{"formula": "monoclinic GeCSi₁₀", "sg": "Cm, no. 8", "xc": "r2SCAN", "remark": "without LO-TO splitting", "top zone-centre optical mode [cm^-1]": 683}